{"compound": "a-InGaZnO₄ (low density, 4.75 g/cc)", "system": "Zn atom (bonded to 3 O; to 4 O without the defect; 3.05 Å from the defect) at an O vacancy holding one H (charge -1; as H on metal; the missing O was bonded to 1 In and 3 Zn; nearest metals Zn at 1.7 Å, In at 2.0 Å, Zn at 2.3 Å, Zn at 3.1 Å and Zn at 3.2 Å)", "method": "r2SCAN meta-GGA", "remark": "such values missed their lab check; a learned potential made the glass; it may ionize in a larger cell; metals trap two of the electrons, and in HSE06 such forms are almost never as stable as charge +1", "⁶⁷Zn quadrupole coupling constant (C_Q) [MHz]": 48.9, "asymmetry parameter η of the electric field gradient tensor": 0.66}
{"compound": "amorphous 1:1:4 indium-gallium-zinc oxide", "system": "Zn atom (bonded to 4 O; 3.59 Å from the defect) at an O vacancy (charge +2; the missing O was bonded to 1 In, 1 Ga and 1 Zn; nearest metals In at 2.3 Å, Zn at 2.5 Å, Ga at 2.7 Å, In at 3.4 Å and In at 3.5 Å)", "method": "LAK on r2SCAN geometries", "remark": "such values missed their lab check; a learned potential made the glass", "⁶⁷Zn quadrupole coupling constant (C_Q) [MHz]": 25.3}
{"compound": "a-Ga-Zn-O (cation ratio Ga:Zn = 1:5)", "system": "Zn atom (bonded to 3 O and 1 H; to 4 O without the defect; 1.74 Å from the defect) at an O vacancy holding one H (charge -1; as H on metal; the missing O was bonded to 1 Ga and 2 Zn; nearest metals Zn at 1.8 Å, Zn at 2.1 Å, Zn at 2.7 Å, Zn at 2.7 Å and Ga at 2.9 Å)", "method": "HSE06 on r2SCAN geometries", "remark": "such values missed their lab check; a learned potential made the glass; metals trap two of the electrons, and in HSE06 such forms are almost never as stable as charge +1", "⁶⁷Zn quadrupole coupling constant (C_Q) [MHz]": -23.8}
{"compound": "a-In-Zn-O (cation ratio In:Zn = 1:3)", "system": "Zn atom (bonded to 5 O; 2.59 Å from the defect) at interstitial H (charge +1; as a hydroxyl; nearest metals Zn at 2.5 Å, In at 2.6 Å, Zn at 2.6 Å, Zn at 2.6 Å and Zn at 2.6 Å)", "method": "LAK on r2SCAN geometries", "remark": "such values missed their lab check; a learned potential made the glass", "⁶⁷Zn quadrupole coupling constant (C_Q) [MHz]": 12.5}
{"compound": "amorphous In-Ga-Zn oxide (In:Ga:Zn = 4:2:3)", "system": "Zn atom (bonded to 4 O at 1.89 to 2.03 Å), defect-free, quenched sample 3", "method": "HSE06 on r2SCAN geometries", "remark": "such values missed their lab check; a learned potential made the glass", "⁶⁷Zn quadrupole coupling constant (C_Q) [MHz]": 16.0}
{"compound": "amorphous In-Ga-Zn oxide (In:Ga:Zn = 2:1:1)", "system": "Zn atom (bonded to 4 O; to 5 O without the defect; 3.72 Å from the defect) at an O vacancy holding one H (charge +1; as H on metal; the missing O was bonded to 1 In, 1 Ga and 1 Zn; nearest metals Zn at 1.7 Å, In at 2.1 Å, Ga at 2.5 Å, Ga at 3.0 Å and Zn at 3.6 Å)", "method": "LAK on r2SCAN geometries", "remark": "such values missed their lab check; a learned potential made the glass; includes a lasting rearrangement of the glass", "⁶⁷Zn quadrupole coupling constant (C_Q) [MHz]": -22.3}
{"compound": "amorphous 3:1:2 indium-gallium-zinc oxide", "system": "Zn atom (bonded to 5 O at 2.00 to 2.26 Å), defect-free, melt-quenched sample 5", "method": "r2SCAN with semicore states", "remark": "such values missed their lab check; a learned potential made the glass", "⁶⁷Zn quadrupole coupling constant (C_Q) [MHz]": -8.8}
{"compound": "amorphous In-Ga-Zn oxide (In:Ga:Zn = 1:1:2)", "system": "Zn atom (bonded to 4 O; 3.40 Å from the defect) at interstitial H (charge +1; as a hydroxyl; nearest metals Zn at 2.5 Å, Zn at 2.6 Å, In at 2.8 Å, Zn at 2.8 Å and Zn at 2.9 Å)", "method": "LAK on r2SCAN geometries", "remark": "such values missed their lab check; a learned potential made the glass", "⁶⁷Zn quadrupole coupling constant (C_Q) [MHz]": -16.9}
{"compound": "amorphous 1:3:2 indium-gallium-zinc oxide", "system": "Zn atom (bonded to 4 O; 3.11 Å from the defect) at an O vacancy holding one H (charge -1; as H on metal; the missing O was bonded to 2 Ga and 1 Zn; nearest metals Zn at 1.2 Å, Ga at 1.8 Å, Ga at 2.2 Å, Zn at 3.1 Å and Zn at 3.6 Å)", "method": "HSE06 on r2SCAN geometries", "remark": "such values missed their lab check; a learned potential made the glass; metals trap two of the electrons, and in HSE06 such forms are almost never as stable as charge +1; includes a lasting rearrangement of the glass", "⁶⁷Zn quadrupole coupling constant (C_Q) [MHz]": 28.6}
{"compound": "amorphous Ga-Zn oxide (Ga:Zn = 1:1)", "system": "Zn atom (bonded to 4 O; 3.17 Å from the defect) at an O vacancy holding one H (charge -1; as H on metal; the missing O was bonded to 3 Ga; nearest metals Ga at 1.8 Å, Ga at 1.9 Å, Ga at 2.3 Å, Zn at 3.1 Å and Zn at 3.2 Å)", "method": "r2SCAN meta-GGA", "remark": "such values missed their lab check; a learned potential made the glass; metals trap two of the electrons, and in HSE06 such forms are almost never as stable as charge +1", "⁶⁷Zn quadrupole coupling constant (C_Q) [MHz]": -21.7, "asymmetry parameter η of the electric field gradient tensor": 0.74}
{"compound": "amorphous 1:3:6 indium-gallium-zinc oxide", "system": "Zn atom (bonded to 3 O; 2.72 Å from the defect) at an O vacancy (charge +2; the missing O was bonded to 4 Zn; nearest metals Zn at 2.2 Å, Zn at 2.3 Å, Zn at 2.5 Å, Zn at 2.6 Å and Zn at 2.7 Å)", "method": "r2SCAN meta-GGA", "remark": "such values missed their lab check; a learned potential made the glass", "⁶⁷Zn quadrupole coupling constant (C_Q) [MHz]": 50.3, "asymmetry parameter η of the electric field gradient tensor": 0.52}
{"compound": "amorphous 10:1:1 indium-gallium-zinc oxide", "system": "Zn atom (neighbours O at 1.95, 2.01 and 2.03 Å; H at 1.61 Å; nearest metal Ga at 2.91 Å; 1.61 Å from the defect) at an O vacancy holding two H (charge 0; as two H on metals; the missing O was bonded to 2 In, 1 Ga and 1 Zn; nearest metals Ga at 2.2 Å, Zn at 2.2 Å, In at 2.2 Å, In at 2.3 Å and In at 3.6 Å)", "method": "HSE06 on r2SCAN geometries", "remark": "such values missed their lab check; a learned potential made the glass", "⁶⁷Zn quadrupole coupling constant (C_Q) [MHz]": -17.1, "asymmetry parameter η of the electric field gradient tensor": 0.81}
{"compound": "amorphous 2:2:1 indium-gallium-zinc oxide", "system": "Zn atom (bonded to 4 O at 1.93 to 1.96 Å), defect-free, melt-quenched sample 8", "method": "LAK on r2SCAN geometries", "remark": "such values missed their lab check; a learned potential made the glass", "⁶⁷Zn quadrupole coupling constant (C_Q) [MHz]": -7.7}
{"compound": "a-In-Zn-O (cation ratio In:Zn = 5:1)", "system": "Zn atom (bonded to 4 O; 2.11 Å from the defect) at interstitial H (charge -1; as a hydroxyl; nearest metals Zn at 2.1 Å, In at 2.5 Å, In at 2.5 Å, In at 2.6 Å and In at 3.2 Å)", "method": "r2SCAN meta-GGA", "remark": "such values missed their lab check; a learned potential made the glass; it may ionize in a larger cell; metals trap two of the electrons, and in HSE06 such forms are almost never as stable as charge +1", "⁶⁷Zn quadrupole coupling constant (C_Q) [MHz]": 34.6, "asymmetry parameter η of the electric field gradient tensor": 0.89}
{"compound": "amorphous 5:1:3 indium-gallium-zinc oxide", "system": "Zn atom (bonded to 4 O; 3.87 Å from the defect) at an O vacancy holding two H (charge +2; as one H on metal and a hydroxyl; the missing O was bonded to 2 In and 1 Zn; nearest metals In at 2.0 Å, In at 2.1 Å, Zn at 2.3 Å, In at 3.2 Å and Zn at 3.3 Å)", "method": "r2SCAN meta-GGA", "remark": "such values missed their lab check; a learned potential made the glass", "⁶⁷Zn quadrupole coupling constant (C_Q) [MHz]": -30.2, "asymmetry parameter η of the electric field gradient tensor": 0.54}
{"compound": "amorphous 5:1:6 indium-gallium-zinc oxide", "system": "Zn atom (bonded to 5 O; to 4 O without the defect; 2.76 Å from the defect) at interstitial H (charge -1; as a hydroxyl; nearest metals Zn at 2.3 Å, Zn at 2.4 Å, Zn at 2.8 Å, Zn at 2.8 Å and In at 2.8 Å)", "method": "r2SCAN meta-GGA", "remark": "such values missed their lab check; a learned potential made the glass; it may ionize in a larger cell; metals trap two of the electrons, and in HSE06 such forms are almost never as stable as charge +1; includes a lasting rearrangement of the glass", "⁶⁷Zn quadrupole coupling constant (C_Q) [MHz]": 9.4, "asymmetry parameter η of the electric field gradient tensor": 0.76}
{"compound": "amorphous 1:2:1 indium-gallium-zinc oxide", "system": "Zn atom (bonded to 4 O; 3.47 Å from the defect) at an O vacancy (charge 0; the missing O was bonded to 1 In, 2 Ga and 1 Zn; nearest metals Ga at 1.6 Å, In at 1.6 Å, Zn at 1.9 Å, Ga at 3.2 Å and Ga at 3.2 Å)", "method": "r2SCAN meta-GGA", "remark": "such values missed their lab check; a learned potential made the glass; includes a lasting rearrangement of the glass", "⁶⁷Zn quadrupole coupling constant (C_Q) [MHz]": 18.2, "asymmetry parameter η of the electric field gradient tensor": 0.56}
{"compound": "amorphous Ga-Zn oxide (Ga:Zn = 1:2)", "system": "Zn atom (neighbours O at 1.91, 1.92 and 1.95 Å; H at 1.66 Å; nearest metal Zn at 2.81 Å; 1.66 Å from the defect) at an O vacancy holding two H (charge 0; as two H on metals; the missing O was bonded to 2 Ga and 1 Zn; nearest metals Ga at 1.8 Å, Zn at 2.0 Å, Zn at 2.5 Å, Zn at 2.6 Å and Zn at 3.5 Å)", "method": "LAK on r2SCAN geometries", "remark": "such values missed their lab check; a learned potential made the glass; includes a lasting rearrangement of the glass", "⁶⁷Zn quadrupole coupling constant (C_Q) [MHz]": 14.0, "asymmetry parameter η of the electric field gradient tensor": 0.36}
{"compound": "amorphous 2:1:2 indium-gallium-zinc oxide", "system": "Zn atom (bonded to 4 O; 2.59 Å from the defect) at interstitial H (charge -1; as a hydroxyl; nearest metals Zn at 2.6 Å, In at 2.7 Å, In at 2.7 Å, In at 2.8 Å and Zn at 3.0 Å)", "method": "HSE06 on r2SCAN geometries", "remark": "such values missed their lab check; a learned potential made the glass; metals trap two of the electrons, and in HSE06 such forms are almost never as stable as charge +1; includes a lasting rearrangement of the glass", "⁶⁷Zn quadrupole coupling constant (C_Q) [MHz]": -19.8}
{"compound": "amorphous 4:1:1 indium-gallium-zinc oxide", "system": "Zn atom (bonded to 5 O; to 4 O without the defect; 3.39 Å from the defect) at an O vacancy (charge +2; the missing O was bonded to 3 In and 1 Zn; nearest metals In at 2.4 Å, In at 2.6 Å, Zn at 2.6 Å, In at 2.7 Å and In at 3.3 Å)", "method": "HSE06 on r2SCAN geometries", "remark": "such values missed their lab check; a learned potential made the glass", "⁶⁷Zn quadrupole coupling constant (C_Q) [MHz]": -18.3}